Computed values

[r2SCAN+rVV10] ZnIn2Te2S2 [C2]: ΔE(VB1–VB2) = 0.46 eV
[DFT (r2SCAN)] BiInO4 [P2/c]: ΔE(VB1–VB2) = 0.02 eV
[r2SCAN+rVV10] C14H8Se2 [P21/c]: ΔE(VB1–VB2) = 0.00 eV
[DFT (r2SCAN)] YAuS2 [Pnma]: ΔE(VB1–VB2) = 0.00 eV
[DFT (r2SCAN)] K2Zn2Be2Si3O11 [Imma]: ΔE(VB1–VB2) = 0.00 eV
[DFT (r2SCAN)] Ge3(PO4)F3 [R3]: ΔE(VB1–VB2) = 0.00 eV
[r2SCAN+rVV10] Rb2SrCl6 [C2/m]: ΔE(VB1–VB2) = 0.00 eV
[r2SCAN+rVV10] Ba2Zr6BBr17 [I4/m]: ΔE(VB1–VB2) = 0.00 eV
[DFT (r2SCAN)] Ca3Ti2O7 [Pbcn]: ΔE(VB1–VB2) = 0.00 eV
[DFT (r2SCAN)] MoCr2Si6 [C222]: ΔE(VB1–VB2) = 0.69 eV
[r2SCAN+rVV10] C3H7ClOSn [P21/c]: ΔE(VB1–VB2) = 0.00 eV
[DFT (r2SCAN)] RuAsSe [P21/c]: ΔE(VB1–VB2) = 0.34 eV
[r2SCAN+rVV10] Rb3Nd2DySe6 [C2/m]: ΔE(VB1–VB2) = 0.00 eV
[r2SCAN+rVV10] CsTbTe4 [P4/nbm]: ΔE(VB1–VB2) = 0.76 eV
[DFT (r2SCAN)] RbReF8 [P4/nmm]: ΔE(VB1–VB2) = 0.00 eV
[DFT (r2SCAN)] Ruddlesden–Popper K3Cd2F7: ΔE(VB1–VB2) = 0.00 eV
[DFT (r2SCAN)] RbLiCdO2 [C2/m]: ΔE(VB1–VB2) = 0.01 eV
[DFT (r2SCAN)] HfGeO4 [I41/amd]: ΔE(VB1–VB2) = 0.06 eV
[DFT (r2SCAN)] Rb3YAc2O6 [C2/m]: ΔE(VB1–VB2) = 0.00 eV
[r2SCAN+U] Ga2TiF8 [C2/m]: ΔE(VB1–VB2) = 2.73 eV
[DFT (r2SCAN)] YSc5N6 [C2/m]: ΔE(VB1–VB2) = 0.00 eV
[r2SCAN+rVV10] C12H8IN3 [P-1]: ΔE(VB1–VB2) = 0.06 eV
[r2SCAN+rVV10] CsRbHCl [R3m]: ΔE(VB1–VB2) = 2.10 eV
[r2SCAN+rVV10] C18H13BrSe [P-1]: ΔE(VB1–VB2) = 0.00 eV
[DFT (r2SCAN)] FrHPO3F [P-1]: ΔE(VB1–VB2) = 0.28 eV
[DFT (r2SCAN)] SrPbCr2O8 [P-3m1]: ΔE(VB1–VB2) = 0.58 eV
[DFT (r2SCAN)] NdC6N9 [Cmcm]: ΔE(VB1–VB2) = 0.00 eV
[r2SCAN+rVV10] CsRbSiSeS2 [C2/m]: ΔE(VB1–VB2) = 0.05 eV
[DFT (r2SCAN)] NaAcPdO3 [Immm]: ΔE(VB1–VB2) = 0.00 eV
[DFT (r2SCAN)] Ca2AsPO7 [Cm]: ΔE(VB1–VB2) = 0.21 eV
[r2SCAN+rVV10] ordered Ba3Sb0.5P1.5 [P21/m]: ΔE(VB1–VB2) = 0.11 eV
[DFT (r2SCAN)] K2AuH5 [I4mm]: ΔE(VB1–VB2) = 2.41 eV